Simulation summary

At the DFT-r2SCAN level, CsAgInF6 (space group Imma) shows a dNN(Ag–F) of 2.05 Å, a dNN(In–F) of 2.06 Å and a dNN(Cs–F) of 3.21 Å.
At the DFT-r2SCAN level, monoclinic Mn-Pd-Sn compound MnPd4Sn (space group C2/m) shows a dNN(Mn–Pd) of 2.74 Å and a dNN(Pd–Sn) of 2.74 Å.
At the DFT-r2SCAN level, monoclinic Ba2TbAg5S6 (barium terbium silver sulfide) (space group C2/m) shows a dNN(Ag–S) of 2.39 Å, a dNN(Tb–S) of 2.79 Å and a dNN(Ba–S) of 3.16 Å.
At the DFT-r2SCAN level, orthorhombic Sc-Ni-In compound Sc6Ni2In (space group Immm) shows a first-neighbor distance r(Ni–Ni) of 2.39 Å, a dNN(Sc–Ni) of 2.52 Å and a dNN(Sc–In) of 2.89 Å.
At the r2SCAN+rVV10 level, CaSe2 (space group C2/c) shows a first-neighbor distance r(Se–Se) of 2.44 Å and a dNN(Ca–Se) of 3.00 Å.
At the r2SCAN+rVV10 level, RbZnBrCl2 (space group P21/m) shows a dNN(Zn–Cl) of 2.19 Å, a dNN(Zn–Br) of 2.35 Å and a dNN(Rb–Cl) of 3.29 Å.
At the r2SCAN+rVV10 level, triclinic C16H16N2O (space group P-1) shows a dNN(C–H) of 1.08 Å, a dNN(O–N) of 1.29 Å, a dNN(C–N) of 1.32 Å and a first-neighbor distance r(C–C) of 1.39 Å.
According to DFT-r2SCAN, orthorhombic Sc2Ni3Ge5 (scandium nickel germanide) (space group Cmc21) has a dNN(Ni–Ge) of 2.30 Å, a dNN(Sc–Ni) of 2.57 Å and a dNN(Sc–Ge) of 2.78 Å.
At the r2SCAN+rVV10 level, rhombohedral Sr-Ca-Rh-Ga compound SrCaRhGa (space group R3m) shows a dNN(Rh–Ga) of 2.45 Å, a dNN(Ca–Ga) of 3.09 Å and a dNN(Sr–Rh) of 3.25 Å.
At the DFT-r2SCAN level, monoclinic CaLaB5O10 (space group P21/c) shows a dNN(B–O) of 1.36 Å, a dNN(Ca–O) of 2.24 Å and a dNN(La–O) of 2.48 Å.
At the DFT-r2SCAN level, Hf5ZrZn6 (space group Immm) shows a dNN(Hf–Zn) of 2.83 Å and a dNN(Zr–Zn) of 2.87 Å.
According to r2SCAN+rVV10, CaZrSb2 (space group R3m) has a dNN(Zr–Sb) of 2.92 Å and a dNN(Ca–Sb) of 3.15 Å.
At the DFT-r2SCAN level, monoclinic Ce3N2Te2 (space group C2/m) shows a dNN(Ce–N) of 2.25 Å and a dNN(Ce–Te) of 3.14 Å.
According to DFT-r2SCAN, tetragonal Pd-Cu compound PdCu4 (space group P42/m) has a first-neighbor distance r(Cu–Cu) of 2.52 Å and a dNN(Pd–Cu) of 2.55 Å.
According to DFT-r2SCAN, orthorhombic Ba-Mg-Au compound BaMg2Au (space group Cmcm) has a dNN(Mg–Au) of 2.84 Å and a dNN(Ba–Au) of 3.31 Å.
At the r2SCAN+rVV10 level, FrSnSe3 (space group P-1) shows a first-neighbor distance r(Se–Se) of 2.40 Å, a dNN(Sn–Se) of 2.54 Å and a dNN(Fr–Se) of 3.68 Å.
At the r2SCAN+rVV10 level, orthorhombic BaMgS2 (barium magnesium sulfide) (space group Pmmn) shows a dNN(Mg–S) of 2.47 Å and a dNN(Ba–S) of 3.09 Å.
According to DFT-r2SCAN, Ti2Co2Ag (space group P4/mbm) has a dNN(Ti–Co) of 2.49 Å and a dNN(Co–Ag) of 2.71 Å.
According to r2SCAN+rVV10, monoclinic CsPdI2Br6 (space group C2) has a dNN(Pd–Br) of 2.45 Å, a dNN(I–Br) of 2.64 Å and a dNN(Cs–Br) of 3.59 Å.
At the r2SCAN+rVV10 level, K3Te2S (space group P-62m) shows a first-neighbor distance r(S–S) of 2.14 Å, a first-neighbor distance r(Te–Te) of 2.80 Å and a dNN(K–S) of 3.17 Å.
At the DFT-r2SCAN level, tetragonal Ca-Ir-Pd-Ga compound Ca2Ir3PdGa4 (space group P-4m2) shows a dNN(Ir–Ga) of 2.45 Å, a dNN(Pd–Ga) of 2.49 Å and a dNN(Ca–Ga) of 3.22 Å.
At the r2SCAN+rVV10 level, Ba2Pt (space group R-3m) shows a dNN(Ba–Pt) of 3.12 Å.
According to DFT-r2SCAN, V6Mn5Ru (space group Immm) has a dNN(V–Mn) of 2.58 Å and a dNN(V–Ru) of 2.59 Å.
At the r2SCAN+rVV10 level, rhombohedral Rb-Na-Tl-Bi compound RbNaTlBi (space group R3m) shows a dNN(Na–Bi) of 3.06 Å, a dNN(Na–Tl) of 3.32 Å and a dNN(Rb–Tl) of 3.78 Å.